AlInS2 (R-3m) | DFT (PBEsol) | elastic tensor component C33: 120.7 GPa | elastic tensor component C44: 14.61 GPa | Voigt-Reuss-Hill Poisson ratio ν_VRH: 0.322 | polycrystalline P-wave velocity: 4.746 km/s | polycrystalline shear wave velocity: 2.431 km/s | Debye temperature from elastic constants: 299.5 K